We ran GGA-PBEsol on Sr$_2$TiSnO$_6$ (P4/mmm) (external pressure of 6 GPa) and found that its dilatation ΔV/V is -3.219 %.